Computed values

Crystal, Symmetry, Case, Functional, Remark, Result
Hf2Al3, Fdd2, -, BEEF-vdW, -, formation energy -0.43 eV per atom
SrAuAs, P63/mmc, -, AM05, -, theoretical band gap 0.00 eV
BaCoRhAsP, C222, 1 + 1 superlattice, PET-OMat-S (machine-learned potential), -, bulk modulus 66 GPa
Ti3Ge, Pm-3n, -, r2SCAN, -, volume 16.0 Å³ per atom
NbMoAs2, Imm2, 1 + 1 superlattice, PET-MAD-S 1.6 (machine-learned potential), -, volume 16.9 Å³ per atom
LaScZr2P4, P2/m, 1 + 1 superlattice, HSEsol, -, theoretical band gap 0.00 eV
LaPdGe2, Cmcm, -, mBEEF, doubtful: it includes the strain energy of another functional's geometry, formation energy -0.94 eV per atom
Ta3Fe2, I4/mmm, -, HSE06, doubtful: it includes the strain energy of another functional's geometry, formation energy 0.08 eV per atom
YCoFeGe2, I-4m2, -, r2SCAN, -, volume 15.6 Å³ per atom
Fe3Co3Ni2, P2/m, 1 + 1 superlattice, PBEsol, -, theoretical band gap 0.00 eV
ZrMnCoPb, F-43m, -, rev-vdW-DF2, not the ground state, density of states within about 0.4 eV of the Fermi level 1.168 states/eV per atom; spin polarisation near the Fermi level -54.09 %; largest spin moment on one atom 2.942 μB
HfFeAg4, F-43m, -, SevenNet-0 (machine-learned potential), -, formation energy 0.27 eV per atom
TiGaRuIr, F-43m, 1 + 1 superlattice, optB88-vdW, -, density of states within about 0.4 eV of the Fermi level 0.289 states/eV per atom
CrMoP2, P-6m2, 2 + 2 superlattice, HSE06, -, formation energy -0.38 eV per atom
SrCuGe2, Cmcm, -, PBEsol, -, formation energy -0.46 eV per atom
Co2AsTe2, -, "atomically thin sheet, two layers, parallel, Te over Te", LDA, -, work function 4.82 eV
SrCaMg2Cu4, P4/mmm, 2 + 2 superlattice, SCAN+rVV10, doubtful: it includes the strain energy of another functional's geometry, formation energy -0.02 eV per atom
ordered InSe0.5S0.5, P4/mmm, 3 + 3 superlattice, HSE12s, -, volume 23.7 Å³ per atom
wurtzite GeC, P63mc, -, GFN1-xTB (tight binding), -, elastic constant C44 90.28 GPa; Poisson's ratio (Hill average) 0.222; Vickers hardness (empirical estimate) 16.48 GPa; longitudinal speed of sound in a polycrystal 7.350 km/s; transverse speed of sound in a polycrystal 4.394 km/s; elastic Debye temperature 624.9 K
Cu2Zn2Ge, P-3m1, -, PBEsol, -, formation energy 0.00 eV per atom
Al2S2Te, I41md, -, TASK, -, onset of strong absorption (10 per μm) 4.269 eV; reflectance at 589 nm 14.23 %; refractive index at 589 nm 2.211; extinction coefficient at 589 nm 0.000; refractive index at 193 nm 2.934; extinction coefficient at 193 nm 1.165
SrRhO, P42/mmc, -, PBEsol, -, density of states within about 0.4 eV of the Fermi level 0.645 states/eV per atom
ordered Hf0.5Zr0.5B2, P6/mmm, 1 + 1 superlattice, TM, -, density of states within about 0.4 eV of the Fermi level 0.100 states/eV per atom
TiIr2, C2/m, -, MS1, doubtful: it includes the strain energy of another functional's geometry, formation energy -0.80 eV per atom